Computed values

compound; space group; theory; energy of formation [eV/atom]
RaAg2SiTe4; I222; DFT-PBEsol; -0.46